Computed values

Task: estimate the DFT (PBEsol) result for La2FeZnO6 [R-3] (at 5 GPa) (remark: without LO-TO splitting).
Answer: top zone-centre optical mode 713 cm⁻¹

Q: What does PET-OMAD-S (machine-learned potential) give for Ca₂SnTe₃ [#71] (remark: without LO-TO splitting)?
A: The top zone-centre optical mode is 182 cm⁻¹.

Q: What does r2SCAN meta-GGA give for InSbO₂ [#194] (remark: without LO-TO splitting)?
A: The top zone-centre optical mode is 526 cm⁻¹.

Task: estimate the DFT (PBEsol) result for La₃AuGa₂ [#123] (remark: without LO-TO splitting).
Answer: top zone-centre optical mode 134 cm⁻¹

Q: What does HSE06 hybrid DFT give for V₂TiSiC₄ [#156] (remark: without LO-TO splitting)?
A: The top zone-centre optical mode is 773 cm⁻¹.

Task: estimate the r2SCAN meta-GGA result for NaBO₂ (sodium metaborate) [#36] (-3% [010] uniaxial strain) (remark: without LO-TO splitting).
Answer: top zone-centre optical mode 1470 cm⁻¹

Q: What does MACE-MPA-0 (machine-learned potential) give for AlSc₂In [#47] (lattice parameters set to MgSc₂In values) (remark: without LO-TO splitting)?
A: The top zone-centre optical mode is 220 cm⁻¹.

Task: estimate the HSE06 hybrid DFT result for AgSn₂Te₃ [#71] (+2% [010] uniaxial strain) (remark: without LO-TO splitting).
Answer: top zone-centre optical mode 119 cm⁻¹